Crystal, Space group, System, Functional, Remark, Work function [eV]
tetragonal LaNiGeN (100) surface, "P4/nmm, #129", film thickness 3.8 Å, HSE, -, 2.8
orthorhombic Mg-La-Al compound MgLa₃Al (001) surface, "Cmcm, #63", film thickness 8.2 Å, r²SCAN+D3(BJ)+SOC, -, 3.1
orthorhombic Ca-Au-In compound CaAuIn (100) surface, "Pnma, #62", film thickness 3.6 Å, HSE, -, 2.9
Ca2Ir2Ni, Immm, "(100) surface, 10.8 Å film", r²SCAN+rVV10, -, 3.4
niobium molybdenum selenide (NbMo₂Se₆), -, "neutral Se vacancy (next to 3 Mo) in a sheet, 27-atom supercell", r²SCAN+D3(BJ), doubtful, 5.5
hexagonal Sr-Zn compound SrZn₂ (10-10) surface, "P6₃/mmc, #194", film thickness 10.0 Å, r²SCAN, -, 2.4
chromium boride (CrB), -, "film, in (100) orientation,, thickness ≈ 9 Å", OFR2, -, 4.5
monoclinic lanthanum aluminum silicide (La₂AlSi), "P2₁/m, #11", "(010) face, film thickness 12.2 Å", HISS, -, 3.0